Simulation summary

| Formula | Space group | Case | Method | Remark | Result |
|---|---|---|---|---|---|
| Ti2SnPtSe8 | C2/m, No. 12 | freestanding sheet, 1L nanosheet | rVV10 | - | energy of cleavage 0.44 J/m2 |
| Ti2AgAl3 | R-3m, No. 166 | neutral He_i center, calculated in a cell of 24 atoms | MS-PBEl | - | electronic density of states near the Fermi level (within about 0.4 eV) 0.602 states/eV per atom; spin polarization around the Fermi energy -20.74 % |
| GaS | R-3m | Sb substituting for S, 1 in 26 | MS-PBEl | doubtful: it includes the strain energy of another functional's geometry | substitution energy 2.48 eV |
| ZrPtSe2Te2 | P-3m1, No. 164 | neutral Se_Te center, relative to the pure elements, supercell of 24 atoms | PET-OMat-S (machine-learned potential) | doubtful: it includes the strain energy of another functional's geometry | formation energy E_f -0.05 eV |
| Ni2Zn2Ge | P-3m1 | (10-10) surface, 6.8 Å film | r²SCAN | - | surface formation energy 1.73 J/m2 |
| Ir6NiGa5 | - | (001) film, about 13 Å thick ({110} on the underlying cubic axes), with In for the outermost Ga | r²SCAN | doubtful | work function φ 4.68 eV |
| Zr2N2Te | P6_3/mmc, No. 194 | (11-20) surface plane, 3.7 Å thick layer | LDA | - | E_vac − E_VBM 5.48 eV |
| Ag2ZnSiO4 | I-4 | (100) surface, 12.4 Å film | LDA | - | E_vac − E_VBM 6.48 eV |
| Sc3VRu4 | R-3m, No. 166 | Ti_V center, 1 of 4 replaced | r²SCAN | - | substitution energy -0.70 eV |
| Sr2RhPtN | P4/mmm, No. 123 | P_N center, 1 of 6 replaced | HSE | - | substitution energy 0.70 eV |
| Ti3Ir2NiIn2Al | Amm2 | (010) surface, 19.0 Å film | HSE | - | electronic density of states near the Fermi level (within about 0.2 eV) 0.335 states/eV per atom |
| V5Ge | Cmmm, No. 65 | (1 0 0) surface plane, 6.2 Å thick layer | HSE | - | work function φ 4.92 eV |
| NiSi2 | Fm-3m, No. 225 | vanadium on the silicon site, 6.25% V doping | LDA (VWN) | - | electronic density of states near the Fermi level (within about 0.4 eV) 0.402 states/eV per atom |
| La5AuSn2 | Pbam, No. 55 | As_Sn center, 1 of 8 replaced | PET-OMat-S (machine-learned potential) | - | substitution energy -0.87 eV |
| TaSnSe2 | P-6m2 | (11-20) surface, 8.5 Å film | HSE | - | computed VBM–CBM gap 0.00 eV |
| Co4Pt5Ni4 | I4/m | - | GGA-PBEsol | - | atomic volume 12.4 Å3/atom |
| KAuS2 | P4/mbm | - | DD-PBE0 | - | computed VBM–CBM gap 2.23 eV |
| TiIrO4 | - | thin (110)-oriented layer, ~9 Å thick ({100} of the parent tetragonal lattice), outermost O replaced by Se | HSE | - | computed VBM–CBM gap 0.00 eV |
| Ti6CN2O3 | P-1, No. 2 | neutral C_N center, calculated in a cell of 36 atoms | HSE | - | electronic density of states near the Fermi level (within about 0.4 eV) 0.322 states/eV per atom |
| PdAu3Cu2In3 | P-62m, No. 189 | (10-10) surface plane, 19.8 Å thick layer | r²SCAN | - | surface formation energy 0.99 J/m2 |
| L10 VIr | P4/mmm | Fe substituting for Ir, 1 in 16 | r²SCAN+rVV10 | - | substitution energy 1.67 eV |
| SrSi2-type BaSi2 | - | Re_Si center, 1 of 16 replaced | vdW-DF-C09 | doubtful: the moment doesn't fit the electron count, so bands are partly filled on this k-mesh | net μ_spin per cell 0.533 μ_B; largest atomic spin magnetic moment 0.149 μ_B |
| Sn4Si3Ge5 | Cm, No. 8 | - | MACE-MPA-0 (machine-learned potential) | - | bulk modulus B0 59 GPa |
| Ta2Te3 | P2_1/m, No. 11 | freestanding sheet, 2 layers thick | SCAN+rVV10 | - | work function φ 4.46 eV |
| Ta4Nb3VC8 | P2/m | neutral C interstitial, 32-atom cell | GGA-PBEsol | - | electronic density of states near the Fermi level (within about 0.4 eV) 0.356 states/eV per atom |
| CaCu2SiS4 | I-42m, No. 121 | neutral V_Si center, relative to the pure elements, supercell of 32 atoms | MACE-MPA-0 (machine-learned potential) | - | formation energy E_f 3.77 eV |
| BaCa3Se4 | P4/mmm, No. 123 | neutral V_Ba center, relative to the pure elements, supercell of 32 atoms | r²SCAN | - | formation energy E_f 7.08 eV |
| Sc2ZrCo3 | P4/mmm, No. 123 | Hf_Sc center, 1 of 8 replaced | r²SCAN+rVV10 | - | electronic density of states near the Fermi level (within about 0.4 eV) 0.403 states/eV per atom; spin polarization around the Fermi energy 42.60 %; net μ_spin per cell 6.378 μ_B; largest atomic spin magnetic moment 1.237 μ_B |
| orthorhombic SnS | Pnma, No. 62 | Ir_Sn center, 1 of 16 replaced | r²SCAN | - | substitution energy 2.38 eV |
| Zr2Nb2BiSb | Cmcm | - | r²SCAN | - | shear sound speed (polycrystalline) 2.040 km/s; Debye temperature ΘD from the average sound velocity 244.9 K |
| ScCoAl5 | P4/mmm | - | LDA | - | electronic density of states near the Fermi level (within about 0.4 eV) 0.334 states/eV per atom |
| V4C3 | Cmmm, No. 65 | neutral Vac_C center (site 2 of 2), 28-atom host supercell, V-rich regime | PET-OMAD-S (machine-learned potential) | - | formation energy E_f -0.54 eV |